According to r2SCAN+rVV10, a shorted capacitor of polar (Pca21) ZrO2 (001) on Ti-ended TiN(111) and under Mo(110) (8 cation planes thick, rock-salt TiN and bcc Mo strained to fit the film, abrupt single-domain model, polarization counted from cubic fluorite, at the top electrode) (remark: this method missed its lab check; a band edge is near the Fermi level in r2SCAN+rVV10, so carriers may spill into the film; includes any change in the interface's bonding) has an effective screening length λ of -0.015 Å.

At the r2SCAN+rVV10 level, a shorted capacitor of polar (Pca21) ZrO2 (001) between Ti-ended TiN(111) electrodes (8 cation planes thick, rock-salt TiN strained to fit the film, abrupt single-domain model, polarization counted from cubic fluorite, with 1/2 O added and 1/2 H added for each outermost cation at its top interface, at the bottom electrode) (remark: this method missed its lab check; a band edge is near the Fermi level in r2SCAN+rVV10, so carriers may spill into the film; includes any change in the interface's bonding) shows an effective screening length λ of 0.060 Å.